Computed values

compound	symmetry	system	method	remark	result
Sc3LuN	Pm-3m	at the lattice parameters of Sc3InN	WC	-	mean density of states in a window of roughly ±0.2 eV centred on E_F 1.401 states/eV per atom
BaNi2PAs	I4mm	-	DFT (PBEsol)	-	cell volume per atom 19 Å³/atom
BiCuSeO	P4/nmm	P = 2.5 GPa	r2SCAN meta-GGA	-	relative volume change -2.729 %
CrNO4	Cmcm	-	SevenNet-0 (machine-learned potential)	doubtful: it relaxed to a cell whose proportions differ from the given one's by over 8%	cell volume per atom 12 Å³/atom